DFT results

r²SCAN gives the 99Ru Mössbauer effect in orthorhombic Y5NbRu6 in Immm, #71 an average Mössbauer isomer shift (IS) referenced to ruthenium metal of -0.15 mm/s.
r²SCAN predicts that monoclinic CaY3Zr2N6 in C2/m, #12 has an atomic volume of 13.6 Å^3/atom.
r²SCAN predicts that Li2MnZrS4 in P2/m has an enthalpy of formation of -1.55 eV per atom.
r²SCAN predicts that rhombohedral Ca2NBr in R-3m, #166 has a density of states effective mass for electrons of 1.5 m₀, an electron effective density of states (Nc) at 300 K of 4.4e+19 cm^-3, a spacing of the two lowest CBs of 1.37 eV, an effective mass of holes of 6.1 m₀, a hole DOS mass mdh of 21 m₀ and an effective density of states at the valence band edge at 300 K of 2.4e+21 cm^-3.
r²SCAN gives tetragonal ScHfFeCo in P4mm, #99 a reflectivity for light of wavelength 450 nm of 47 %, a reflectivity for light of wavelength 550 nm of 49 %, a reflectivity for light of wavelength 633 nm of 50 % and a reflectivity for light of wavelength 650 nm of 50 %.
r²SCAN predicts that cubic SrY12Co6 in Im-3, #204 has an enthalpy of formation of 0.01 eV per atom.
r2SCAN+rVV10 gives KNaZnS2 in C2/c a shortest Zn–S distance of 2.33 Å, a shortest Na–S distance of 2.67 Å and a shortest K–S distance of 3.14 Å.
r²SCAN gives orthorhombic AuGa in Pnma, #62 a ⟨V_Bader⟩(Au) of 21.6 Å^3 and a ⟨V_Bader⟩(Ga) of 13.9 Å^3.